Q: What does DFT (PBE) give for the neutral Si vacancy in β-cristobalite silica (space group #122) (under +1% of biaxial strain in the (001) plane, 24-atom cell) (remark: doubtful)?
A: The largest atomic spin magnetic moment is 0.502 μ_B.